Computed values

According to r²SCAN molecular dynamics, one impact of a neutral 14 eV Ar atom on graphite(0001) (incident at 60° from the normal, on a line that passes 1.62 Å from C at the top and 0.99 Å from C at the top, slab at 0 K) (remark: one trajectory, not a mean) has a greatest depth of the Ar (below the host's highest atom, negative above it) of -1.91 Å, a closest approach of the projectile to any C atom of 2.19 Å and a greatest recoil energy of any of the slab's C atoms of 0.71 eV.

At the r²SCAN molecular dynamics level, one impact of a neutral 25 eV Ar atom on clean (110) surface of tungsten (incident along the normal, on a line that passes 0.87 Å from W at the top and 0.84 Å from W 2.1 Å below the top, slab at 0 K) (remark: one trajectory, not a mean) shows a greatest depth of the Ar (below the host's highest atom, negative above it) of -1.12 Å, a closest approach of the projectile to any W atom of 1.60 Å and a greatest recoil energy of any of the slab's W atoms of 6.98 eV.

According to r²SCAN molecular dynamics, one impact of a neutral 25 eV Ar atom on Si(100)-(2×1), with one F on each dimer atom (incident along the normal, aimed at a point 0.1 Å from the highest atom, which is F, on a line that passes 0.11 Å from F 1.5 Å above the top and 0.60 Å from Si at the top, slab at 0 K) (remark: one trajectory, not a mean) has a greatest depth of the Ar (below the host's highest atom, negative above it) of -1.36 Å, a closest approach of the projectile to any F atom of 1.52 Å, a closest approach of the projectile to any Si atom of 2.79 Å, a greatest recoil energy of any of the slab's Si atoms of 10.46 eV and a greatest recoil energy of any of the slab's F atoms of 11.11 eV.

According to r²SCAN molecular dynamics, one impact of a neutral 15 eV Ar atom on bare monoclinic HfO2(-111) slab (incident along the normal, on a line that passes 0.80 Å from O 1.2 Å below the top and 1.59 Å from Hf 1.2 Å below the top, slab at 0 K) (remark: one trajectory, not a mean) has a greatest depth of the Ar (below the host's highest atom, negative above it) of 0.13 Å, a closest approach of the projectile to any Hf atom of 1.94 Å and a closest approach of the projectile to any O atom of 1.87 Å.

At the r²SCAN molecular dynamics level, one impact of a neutral 25 eV Ar atom on clean (111) surface of copper (incident along the normal, aimed at a point 0.1 Å from the middle of the widest gap between the top atoms, on a line that passes 1.36 Å from Cu at the top and 1.47 Å from Cu at the top, slab at 0 K) (remark: one trajectory, not a mean) shows a greatest depth of the Ar (below the host's highest atom, negative above it) of -0.15 Å, a closest approach of the projectile to any Cu atom of 1.63 Å and a greatest recoil energy of any of the slab's Cu atoms of 5.26 eV.

According to r²SCAN molecular dynamics, one impact of a neutral 25 eV Ar atom on amorphous SiO2 with 1.4 free OH groups per nm² (incident along the normal, aimed at a point 0.1 Å from the middle of the widest gap between the top atoms, on a line that passes 0.78 Å from O 3.4 Å below the top and 1.48 Å from Si 3.7 Å below the top, slab at 0 K) (remark: one trajectory, not a mean; a learned potential made the glass) has a greatest depth of the Ar (below the host's highest atom, negative above it) of 3.56 Å, a closest approach of the projectile to any H atom of 2.17 Å, a closest approach of the projectile to any O atom of 1.76 Å and a closest approach of the projectile to any Si atom of 1.90 Å.